strontium pyroantimonate weberite was studied in r²SCAN, where its formation energy equals -2.3 eV per atom.
Within r2SCAN+rVV10, C17H14Cl2N2O2 in P-1 is found to have a mean Bader charge (C) of 0.21 e, a mean Bader charge (H) of 0.15 e, a mean Bader charge (O) of -1.21 e, a mean Bader charge (N) of -1.33 e and a mean Bader charge (Cl) of -0.25 e.